crystal	symmetry	theory	average electron effective mass [m0]
Cs2PbCuF6	Fm-3m	r2SCAN	1.60
TlCo₂CrCl₈	R3̄, No. 148	r2SCAN+U+rVV10	4.20